1. amorphous Ga2O3, H atom (neighbours Ga at 1.54 Å (which has 3 O), Ga at 1.93 Å (4 O); nearest O at 2.38 and 2.50 Å) at an O vacancy with one H 2.9 Å away (charge 0; as H on metal; the missing O was bonded to 3 Ga; the metals nearest to the vacant site are Ga at 1.4 Å, Ga at 1.8 Å, Ga at 2.6 Å, Ga at 3.4 Å and Ga at 3.5 Å): LAK on r²SCAN geometries (remark: not checked against measurements; a learned potential made the glass; this form is never the stable one in HSE06) ¹H isotropic hyperfine coupling constant 2.0 MHz, ¹H HFCC (smallest-magnitude principal component) 0.4 MHz, principal ¹H hyperfine coupling constant of intermediate magnitude 0.9 MHz, largest-magnitude eigenvalue of the ¹H hyperfine matrix 4.8 MHz
2. non-crystalline In-Ga oxide of metal composition In:Ga = 1:5, H atom (neighbours Ga at 1.54 Å (which has 3 O), Ga at 2.02 Å (5 O); nearest O at 2.32 and 2.46 Å) at an O vacancy holding one H (charge 0; as H on metal; the missing O was bonded to 3 Ga; nearest metals Ga at 1.9 Å, Ga at 1.9 Å, Ga at 2.5 Å, Ga at 3.3 Å and Ga at 3.5 Å): LAK on r²SCAN geometries (remark: not checked against measurements; a learned potential made the glass; this form is never the stable one in HSE06) ¹H isotropic hyperfine coupling constant 4.3 MHz, ¹H HFCC (smallest-magnitude principal component) 2.9 MHz, principal ¹H hyperfine coupling constant of intermediate magnitude 3.3 MHz, largest-magnitude eigenvalue of the ¹H hyperfine matrix 6.7 MHz
3. amorphous In-Ga-Zn-O (In:Ga:Zn = 1:3:2), H atom (neighbours Ga at 1.55 Å (which has 3 O); nearest O at 2.48 and 2.49 Å) at an O vacancy with one H 3.9 Å away (charge 0; as H on metal; the missing O was bonded to 2 Ga and 1 Zn; the metals nearest to the vacant site are Zn at 1.4 Å, Ga at 1.9 Å, Ga at 2.3 Å, Zn at 3.1 Å and Zn at 3.7 Å): DFT (r2SCAN) (remark: not checked against measurements; a learned potential made the glass; this form is never the stable one in HSE06) ¹H isotropic hyperfine coupling constant 1.3 MHz, ¹H HFCC (smallest-magnitude principal component) 0.5 MHz, principal ¹H hyperfine coupling constant of intermediate magnitude 0.6 MHz, largest-magnitude eigenvalue of the ¹H hyperfine matrix 3.0 MHz
4. amorphous In-Ga-Zn-O (In:Ga:Zn = 3:1:1), H that isn't a hydroxyl's at an O vacancy holding one H (charge 0; with one electron trapped on metals): LAK on r²SCAN geometries (remark: not checked against measurements; a learned potential made the glass; such forms are almost never the stable ones; most sites may ionize in a larger cell; some sites aren't minima in HSE06; some sites have a separate and much higher structure than the next lower charge's) A_iso(¹H) (avg. of 12 sites) 85 MHz, isotropic part of the hydrogen-1 hyperfine tensor (lowest of 12 sites) 23 MHz, highest ¹H isotropic hyperfine coupling A_iso among 12 sites 236 MHz, 1σ width of the distribution of ¹H isotropic hyperfine couplings over 12 sites 56 MHz, Fermi contact term for ¹H, mean over the 4 sites bonded to 2 In 78 MHz, ¹H Fermi-contact hyperfine coupling, mean of the 5 sites with 1 bonded In and 1 bonded Zn 106 MHz